Computed values

PBEsol gives a random distribution of Si on the Ru sublattice of Ru (P6_3/mmc) (concentration of 6.2 per 100 host sites) a density of states at the Fermi level of 0.80 states/(eV atom).
a collision-limit estimate on CCSD(T)//PBE0-D3(BJ) predicts that the gas-phase reaction Cr(CO)5(CNMe) → Cr(CO)4(CNMe) + CO (CNMe: methyl isocyanide) (remark: not checked against measurements; the program warned about an electronic state) has a log₁₀ of the upper-bound high-pressure-limit rate coefficient in s⁻¹ at 200 °C of 0.3, a log₁₀ of the upper-bound high-pressure-limit rate coefficient in s⁻¹ at 300 °C of 3.7 and a log₁₀ of the upper-bound high-pressure-limit rate coefficient in s⁻¹ at 400 °C of 6.0.
r2SCAN+rVV10 gives a cluster of 5 Pd atoms on Si(111) with each top Si atom bonded to one CH3 (lowest-energy isomer identified, without surface reaction) (remark: this method missed its lab check; may include a change of the surface itself; an atom lies within the surface; includes the cost of raising sunken adatoms to the surface; rests on an intact structure that is metastable against reacting with the surface) an E_b = [n E_adatom/slab − E_cluster/slab − (n − 1) E_slab]/n of -1.10 eV and an E_(N−1) + E_1 − E_N (adsorbed clusters and isolated adatom) of -0.13 eV.
r2SCAN-D4//ωB97X-D3(BJ) predicts that dissociative electron attachment to gas-phase Ti(O)H yielding H⁻ and TiO (remark: not checked against measurements) has a thermochemical reaction threshold ΔE(0 K) of 1.70 eV.
r2SCAN on r2SCAN+rVV10 geometries predicts that a Pca2_1 ZrO2 (100) slab in vacuum (6 cation layers) (P ∥ c, 2 HF(ads) per face, 26 Å² cell) (remark: not checked against measurements) has a surface energy σ (mean of both faces, relative to the crystal and free HF at 0 K) of -0.9 J m⁻², a relative energy ΔE taking the bulk m-phase (P21/c) and isolated HF at 0 K as zero of -193.3 meV per cation, a total energy of the corresponding bulk phase relative to the bulk m-phase (P21/c) of 50.0 meV per cation and a binding energy per adsorbed HF relative to the pristine film (negative for favorable binding) of -1.939 eV.
ωB97X-D3(BJ) gives the gas-phase reaction HfCpCl3 + SiH3NHSiH3 → Hf(N(SiH3)2)CpCl2 + HCl (second reactant: a molecular model of an imide bridge; surface modeled: silicon nitride) an activation entropy at 298 K and 1 bar relative to the separated reactants on the singlet surface of -211.9 J/(mol K) and a ΔE_ZPE (singlet TS minus separated reactants) of -5.0 kJ/mol.
LAK on r2SCAN geometries predicts that an O atom (bonded to 3 In and 1 Ga; 3.41 Å from the defect) at an O vacancy holding two H (charge +2; as one H on metal and a hydroxyl; the missing O was bonded to 1 In, 1 Ga and 1 Zn; nearest metals Zn at 1.9 Å, In at 2.1 Å, Ga at 2.7 Å, Zn at 3.4 Å and Zn at 3.4 Å) in low-density amorphous structure of InGaZnO4 at 5.53 grams per cubic centimetre (remark: such values missed their lab check; a learned potential made the glass) has an electric quadrupole coupling constant C_Q of the O-17 nucleus of 1.79 MHz.
ωB97M-V//r2SCAN+rVV10 predicts that the reaction O-H* + SiMe(NMe2)3 → O-SiMe(NMe2)2* + HNMe2 (SiMe(NMe2)3 = tris(dimethylamino)(methyl)silane) on methylated amorphous SiO2 (a model of SiOCH), with 2.8 Si-CH3 and 1.4 OH per nm² (1.45 nm² cell) (remark: r2SCAN+rVV10 missed its lab check on barriers; one patch of a glass that a learned potential made; the slab may have a lower form) has an activation energy E_a referenced to the adsorbed state of 0.54 eV and a ΔE‡ relative to the separated reactants of -0.36 eV.
optB88-vdW//rev-vdW-DF2 predicts that MoOBr on Mo/N-terminated β-Mo2N(001) (remark: the same calculation in rev-vdW-DF2 missed its lab check) has an E_ads (negative if bound) of -5.92 eV and an energy of formation from Mo(s), HBr(g), H2O(g) and H2(g) of -2.82 eV.
DD-RSH-CAM gives interstitial As in monoclinic HfO2 (P21/c) (remark: a lower state may be missing; this method missed its lab check) a transition level (+3/+1) above E_v of 3.86 eV, a transition level (+3/+1) below E_c of 2.93 eV, a transition level (+1/−1) above E_v of 4.92 eV, a transition level (+1/−1) below E_c of 1.87 eV, a transition level (−1/−3) above E_v of 5.13 eV and a transition level (−1/−3) below E_c of 1.65 eV.
HSE06-D3(BJ)//r2SCAN+rVV10 gives the reaction HfCp(NMe2)3 → Hf(C5H5)(NMe2)2* + NMe2* (HfCp(NMe2)3 = (cyclopentadienyl)tris(dimethylamido)hafnium) on amorphous Ta2O5 surface with an OH density of 4.7 nm⁻² (1.27 nm² supercell) (remark: not checked against measurements; one patch of a glass that a learned potential made; the slab has a lower form) a ΔE, separated reactants → adsorbed products of -2.19 eV.
RPBE//rev-vdW-DF2 predicts that Al(C2H5)2 on the Al/Ni-terminated (110) surface of NiAl (remark: the same calculation in rev-vdW-DF2 missed its lab check) has a reaction energy of formation from solid aluminum, gaseous CH4 and gaseous H2 of 2.72 eV.
harmonic transition-state theory on rev-vdW-DF2 predicts that the reaction C2H5(a) → CH3CH(a) + H(a) on IrSi(011), Si termination, b < a < c axis convention (remark: this method missed its lab check on barriers) has a log10 of the forward rate constant in s⁻¹ at 200 °C of 2.6, a log10 of the forward rate constant in s⁻¹ at 300 °C of 4.3, a log10 of the forward rate constant in s⁻¹ at 400 °C of 5.5 and a log10(k_rev/s⁻¹) at 300 °C, per site at unit coverages of 8.5.
r2SCAN+rVV10//rev-vdW-DF2 predicts that the reaction MoH2(EtCp)2* + O* → MoH2(cyclo[C(CHCH3)CHCHCHCH])(EtCp)* + OH* on Mo(110) (remark: this method puts whole depositions too far uphill) has a reaction energy at infinite separation of the adsorbed species of 0.27 eV.
r2SCAN+rVV10 predicts that a single Cl_ad on clean NiSi(010) (standard Pnma setting, b shorter than a and c) (remark: this method missed its lab check on barriers; probably depends on the cell's size; the thin slab distorts; the surface is metastable, as it has a lower form) has a minimum activation energy for surface diffusion by hopping of 0.475 eV and an E_d (hopping, second easiest direction) of 0.937 eV.
HSE06 predicts that a C-for-Al substitution (C_Al) in alpha-Al2O3 (charge 0, spin 1/2, about C3 symmetry, nucleus: O with 3 Al at 1.76 to 1.86 Å, 2.63 Å from the atom with the most spin, mean of 3 alike) has an isotropic hyperfine parameter a for ¹⁷O of -5.38 MHz, a ¹⁷O anisotropic hfi parameter (A∥ − a)/2 of -2.32 MHz, a ¹⁷O quadrupole coupling constant of 3.38 MHz, an asymmetry parameter η of 0.52, a Voronoi spin population of the atom of 0.014 electrons and a N_s↑ − N_s↓ in the atom's PAW sphere of 0.001 electrons.
LAK on r2SCAN geometries gives an O atom (bonded to 2 Ga and 2 Zn; to 2 Ga and 1 Zn without the defect; 2.50 Å from the defect) at an O vacancy holding one H (charge -1; as H on metal; the missing O was bonded to 1 Ga and 3 Zn; nearest metals Ga at 1.5 Å, Zn at 1.7 Å, Zn at 1.8 Å, Zn at 2.0 Å and Ga at 3.3 Å) in a-GaZnO (Ga:Zn = 1:1) (remark: such values missed their lab check; a learned potential made the glass; metals trap two of the electrons, and in HSE06 such forms are almost never as stable as charge +1) an electric quadrupole coupling constant C_Q of the O-17 nucleus of 4.56 MHz.
HSE06 on r2SCAN geometries (VASP) predicts that B_Ga at the ESF on the (111) plane in gallium arsenide GaAs (F-43m) (net charge 0, measured from its energy on the bulk site) (remark: not checked against measurements) has a site energy E_site in cubic (ABC) stacking at a distance of 1.2 Å from the central plane of the fault in the anion-face direction of -0.002 eV, a site energy ΔE in a hexagonal (h) stacking environment, 2.0 Å from the centre of the planar defect towards the cation-terminated face of 0.042 eV and a site energy at 5.3 Å from the fault center toward the cation face (cubic stacking) of -0.008 eV.
r2SCAN on HSE06 geometries predicts that B on C's site next to B on C's site in 4H-SiC (P63mc) (4H polytype, charge -1, spin 1/2, on the quasi-cubic site of C and the quasi-cubic site of C, about Cs symmetry, nucleus: C with 4 Si at 1.88 to 1.91 Å, 3.1 Å from the atom with the most spin, mean of 2 alike) has a Voronoi spin population of the atom of 0.048 electrons.
LC-ωPBE-D3(BJ)/SMD//B3LYP-D4 predicts that NH3 attack on a Ga(OH)2(H2O)-OGa(OH)2(H2O) cluster representing Ga2O3 with Ga–O bond rupture in aqueous medium (pathway with the entering group first bound to the metal, at 1 M etchant with 3 more explicit waters) (remark: this method missed its lab check; the change with temperature is unreliable; the metal has fewer neighbors than in many solids, so may react far more easily than its film; the metal may hold too few waters; ωB97M-V's barriers on metals are below measured ones; forms with a further bridge, which can be much lower, were left out) has a log10 of the reaction rate per bond in 1/s from the Eyring equation at 80 °C with 1 M etchant of 6.8.
r2SCAN gives defect complex of an oxygen vacancy and an added fluorine atom near the a-Al2O3/a-InGaZnO4 heterointerface (6.6 angstroms inside the InGaZnO4 (amorphous) from interface 2) (remark: one site in one model; shallow levels aren't counted) an equilibrium charge state over the entire bandgap of amorphous InGaZnO4 of 1 e.
ωB97M-V/C-PCM//B3LYP-D4 gives the reaction of the SiGe oxide model cluster SiF3-OGe(OH)3 with HF and H3O⁺ in water that breaks the Si–O bond (3 additional explicit water molecules, 1 M preassociated etchant, associative pathway) (remark: this method missed its lab check) a ΔG of the reactant complex vs. separated reactants (25 °C) of 28.8 kJ/mol, a ΔG‡(TS1) vs. separated reactants (Si–F formation + H transfer, 25 °C) of 49.9 kJ/mol, a Gibbs energy change from the separated reactants to the first intermediate (adduct) at 25 °C of 37.6 kJ/mol, a Gibbs free energy change ΔG on going from the separated reactants to the second TS (Si–O bond formation) at 25 °C of 57.6 kJ/mol, a relative Gibbs energy of the adduct INT2 (25 °C, separated reactants as zero) of 59.6 kJ/mol and a ΔG(separated reactants → adduct IM3) at 25 °C of 40.1 kJ/mol.
r2SCAN gives Cl substituting for Cu at the coincidence interface of Al-terminated θ-CuAl2(001) with Ti(0001) (areal solute density 1/1.08 nm⁻², commensurate 3:15 surface cells, θ = 15°, ε(Ti) = 0.1%, -3.6%) (remark: not checked against measurements; an idealized interface, with no sites tried inside the Ti; the partner has distorted; the host has moments that may be an artifact; the interface was relaxed in a higher electronic state; the conductor would break within itself first) a free-surface segregation energy from a substitutional site in bulk CuAl2 (negative if bound) (solute on the Ti fracture surface) of -5.01 eV.
PBE0-D3(BJ) on r2SCAN+rVV10 geometries predicts that the reaction Si-O + NH3 → Si-NH2 + H-O of one molecule with one Si-O bond in Si4O5N2 in the amorphous state (for one representative 1.61 Å Si–O bond, attacked Si coordinated by 3 O and 1 N, leaving O by 2 Si, Si–O–Si angle 149°) (remark: the same calculation in r2SCAN+rVV10 missed its lab check on reaction energies; a learned potential made the glass; other bonds change too) has a reaction energy relative to the gas-phase molecule and the pristine glass (negative = exothermic) of 1.58 eV.
r2SCAN+rVV10 gives one N2 molecule in borophosphosilicate glass with three B and two P to 14 Si (modelled as Si28B6P4O75) (at one cell's bottleneck, in a ring of 9 Si, 2 B and 11 O atoms, centred 1.99 Å from the nearest atom of the undisturbed glass, closest contact N to B 2.56 Å, at the transition state) (remark: the glass is a bond-switching model) a net molecular charge (Bader) of -0.03 e, a molecular bond distance d_mol of 1.112 Å, a maximum atomic displacement of the glass of 0.83 Å and a strain energy stored in the glass of 0.67 eV.
ωB97M-V//ωB97X-D3(BJ) predicts that the gas-phase ion-pair formation e⁻ + Si2 → Si⁺ + Si⁻ + e⁻ (parent molecule: disilicon) (remark: not checked against measurements) has a thermochemical reaction threshold ΔE(0 K) of 9.95 eV.
r2SCAN+rVV10 predicts that wurtzite AlN:Y with 25% cation substitution and Y columns running along the c axis (variable-cell relaxation to zero stress, Al36Y12N48 supercell) (remark: this method missed its lab check) has a high-frequency dielectric constant perpendicular to the c axis of 5.01 and a high-frequency dielectric constant parallel to the c axis of 4.95.
r2SCAN predicts that interstitial N in Ti5Si3 (P63/mcm) (remark: not checked against measurements) has a formation energy relative to the most stable N site in the extreme Ti-rich limit, where a native defect has zero formation energy of 0.00 eV, a formation energy relative to the most stable N site in the extreme Si-rich limit, where a native defect has zero formation energy of 0.00 eV and a relative formation energy of N (most stable site = 0) at chemical potentials midway between the two limits of 0.00 eV.
ωB97M-V/SMD//B3LYP-D4 predicts that the first transition state in the aqueous cleavage of the Si-C bond of Si(OSiH3)2(OH)-CH3 (a cluster model of a low-k organosilicate) by F⁻ (3 further explicit waters, etchant at 1 mol/L, associative path; at this point: Si-F forms) has a Si-C WBO (bond to leaving group) of 0.79, an intrinsic atomic orbital (IAO) charge on the Si center of 1.80 e, a partial charge on the leaving carbon from intrinsic atomic orbital analysis of -0.92 e and a Si-F Wiberg bond order (forming bond) of 0.19.
binary-encounter-Bethe (BEB) theory on Hartree-Fock orbitals with an ωB97M-V threshold predicts that gaseous RhBr2 (name: rhodium dibromide) (remark: not checked against measurements; Hartree-Fock's electronic state may differ from DFT's) has a maximum total ionisation cross section by electron impact of 12.3 Å² and a position of the maximum in the electron ionisation cross-section of 66 eV.
HSE06 on r2SCAN geometries predicts that a Zn atom (bonded to 5 O at 1.98 to 2.30 Å) in a-In–Ga–Zn–O with cation ratio In:Ga:Zn = 5:1:3 (pristine, quenched model 2) (remark: such values missed their lab check; a learned potential made the glass) has a C_Q(⁶⁷Zn) of 8.2 MHz.
scalar-relativistic r2SCAN predicts that the isolated neutral Mg–Cl diatomic system (state: lowest found, ratio: interaction energy / unscreened nuclear repulsion energy) (remark: not checked against measurements) has a screening function at an interatomic distance of 0.4 Å of 0.136, a screening function at an interatomic distance of 0.45 Å of 0.116, a screening function at an interatomic distance of 0.5 Å of 0.0950, a screening function at an interatomic distance of 0.6 Å of 0.0643, a screening function at an interatomic distance of 0.7 Å of 0.0451 and a screening function at an interatomic distance of 0.8 Å of 0.0329.